DFT results

cubic Mg1 O1 (Fm-3m), C interstitial, defect charge +4, carrier-phonon scattering not included; r2SCAN + T-matrix and Boltzmann transport (remark: this method missed its lab check on dopants that give free carriers; the defect's scattering is probably a little low); lattice thermal conductivity at 300 K (1e17 defects/cm³): 53.7 W/(m K); lattice thermal conductivity at 300 K (1e18 defects/cm³): 53.3 W/(m K); lattice thermal conductivity at 300 K (1e19 defects/cm³): 49.7 W/(m K); lattice thermal conductivity at 300 K (1e20 defects/cm³): 32.9 W/(m K); lattice thermal conductivity at 300 K (1e21 defects/cm³): 13.4 W/(m K)
baddeleyite-type HfO₂, Ni-for-Hf substitution, 1 × 10^20 defects per cm^3, each with charge -2 and 2 unpaired electrons, no scattering by free carriers, mean over crystal directions; HSE06 (partly with r2SCAN force constants) + T-matrix and Boltzmann transport (remark: the same calculation in r2SCAN missed its lab check on dopants that give free carriers; the defect's scattering is probably a little low; leaves out scattering by the defect's spin or reorientation; the host's anharmonic force constants fit less well than usual); lattice thermal conductivity at 300 K (with only the defect's force-constant change): 10.2 W/(m K)
zinc-blende InP, As-for-In substitution, charge state +1, 1 unpaired electron, free-carrier scattering neglected, defect concentration 1 × 10²⁰ cm⁻³; r2SCAN + T-matrix and Boltzmann transport (remark: this method missed its lab check on dopants that give free carriers; the defect's scattering is probably a little low; leaves out scattering by the defect's spin or reorientation); lattice thermal conductivity at 300 K (with only the defect's force-constant change): 21.0 W/(m K)
cubic BP, H-for-P substitution, 1×10²⁰ cm⁻³ defects in the +2 charge state, H displaced from the lattice site on relaxation, without phonon–carrier scattering; r2SCAN + T-matrix and Boltzmann transport (remark: this method missed its lab check on dopants that give free carriers); lattice thermal conductivity at 300 K (free paths limited by boundaries to 20 nm): 22.5 W/(m K); lattice thermal conductivity at 300 K (free paths limited by boundaries to 100 nm): 43.9 W/(m K); lattice thermal conductivity at 300 K (free paths limited by boundaries to 1000 nm): 75.0 W/(m K)